[MACE-MPA-0 (machine-learned potential)] SrAl2TiO6 (P-3m1): incompressibility = 146 GPa
[MACE-MPA-0+D3(BJ) (machine-learned potential)] monoclinic SnSi7C8 (Cm): incompressibility = 211 GPa
[PET-MAD-S 1.6 (machine-learned potential)] trigonal Al5In3Sb8 (P3m1): incompressibility = 48 GPa
[GGA-PBE] zincblende CdO: incompressibility = 92 GPa; vs expt.: CdO (monteponite, Fm-3m): bulk modulus 148 GPa (isothermal)
[PET-OMAD-S (machine-learned potential)] monoclinic Sn2Cu3Ag3 (Pm): incompressibility = 102 GPa
[PET-OMat-S (machine-learned potential)] trigonal AlIn5P6 (P3m1): incompressibility = 61 GPa
[PET-OMat-S (machine-learned potential)] SrFe2SnO6 (P4/mmm): incompressibility = 141 GPa
[MACE-MPA-0 (machine-learned potential)] hexagonal CuRuCo2 (P-6m2): incompressibility = 185 GPa
[PBE+D3(BJ)] HfSSe (P3m1): incompressibility = 38 GPa
[RPBE] rhombohedral AlScO3 (R3c): incompressibility = 169 GPa; vs expt.: AlScO3 (GdFeO3-type perovskite, Pnma): bulk modulus 218 GPa (isothermal, from high-pressure compression)
[RPBE] Lu2ScMg9 (P-3m1): incompressibility = 41 GPa
[r²SCAN] 6H-ZnS (P63mc): incompressibility = 78 GPa; vs expt.: ZnS (phase not stated): bulk modulus 77.6 GPa